Simulation summary

crystal  case  method  remark  E⊥ in the film (normal to the film plane, negative if opposing P) [MV/cm]
short-circuited Pt(001)/PbTiO₃(001)/Pt(001) capacitor with a tetragonal P4mm film  17 cation planes thick, ending in PbO, fcc Pt strained to fit the film, abrupt single-domain model, with La in place of all the outermost cations at its top interface, polarized toward the top interface  LDA on r2SCAN+rVV10 geometries  not checked against measurements; carriers spilled into the film in r2SCAN+rVV10, so barriers and fields reflect a pinned band edge, not the interface  -4.0